DFT results

Within DFT (PBEsol), cubic TiTaMoRh intermetallic (No. 216) is found to have a lowest zone-centre optic mode frequency (negative when imaginary) of 173.5 cm⁻¹, a λ of 0.232 and an electronic mean free path ℓ at room temperature of 15.59 nm. Within PET-MAD-S 1.6 (machine-learned potential), monoclinic Al2In4NSbAs4 (No. 6) (+1% uniaxial strain along [100]) is found to have a lowest zone-centre optic mode frequency (negative when imaginary) of 33.31 cm⁻¹. tetragonal TiZnAl2 intermetallic (No. 139) was studied in SevenNet-l3i5 (machine-learned potential), where its lowest zone-centre optic mode frequency (negative when imaginary) equals 93.34 cm⁻¹. Within DFT (PBEsol), cubic ordered Sc0.75Al0.25N (No. 221) is found to have a lowest zone-centre optic mode frequency (negative when imaginary) of 54.42 cm⁻¹. Within DFT (r2SCAN), orthorhombic ordered In0.8Ga0.2As0.2Sb0.8 (No. 44) (+2.4% biaxial strain in the (001) plane, other dimensions held) is found to have a lowest zone-centre optic mode frequency (negative when imaginary) of 37.52 cm⁻¹. rhombohedral lithium gallium tin oxide LiGaSn2O6 (No. 146) was studied in DFT (PBEsol), where its lowest zone-centre optic mode frequency (negative when imaginary) equals 152.7 cm⁻¹, its mean electronic dielectric constant ε_∞ equals 4.423, its static refractive index n(0) averaged over directions equals 2.103 and its double refraction (n_e − n_o) equals -0.017. trigonal ordered Mg0.125Cd0.875S0.125Se0.875 (No. 156) (-1.5% biaxial strain in the (0001) plane) was studied in DFT (PBEsol), where its lowest zone-centre optic mode frequency (negative when imaginary) equals 16.58 cm⁻¹. Within DFT (LDA), Y2Pt2In (Immm) is found to have a lowest zone-centre optic mode frequency (negative when imaginary) of 70.32 cm⁻¹. orthorhombic bismuth molybdenum nitride BiMoN3 (No. 63) was studied in SevenNet-l3i5 (machine-learned potential), where its lowest zone-centre optic mode frequency (negative when imaginary) equals -69.58 cm⁻¹. orthorhombic ordered Sc0.25Ga0.5Al0.25N (No. 65) was studied in hybrid DFT (HSE06), where its lowest zone-centre optic mode frequency (negative when imaginary) equals 143.7 cm⁻¹. Within PET-MAD-S 1.6 (machine-learned potential), tetragonal ordered In0.25Ga0.75Sb (No. 115) is found to have a lowest zone-centre optic mode frequency (negative when imaginary) of 43.82 cm⁻¹, a Tr(κ_L)/3 at room temperature of 16.01 W/m·K, a κ_L (⊥ c, 300 K) of 17.59 W/m·K, a c-axis lattice thermal conductivity at room temperature of 12.85 W/m·K and a Tr(κ_L)/3 at room temperature with zero isotopic mass variance of 16.18 W/m·K. Within hybrid DFT (HSE06), trigonal scandium carbide Sc2C (No. 164) (-0.5% biaxial strain in the (0001) plane) is found to have a lowest zone-centre optic mode frequency (negative when imaginary) of 204.9 cm⁻¹.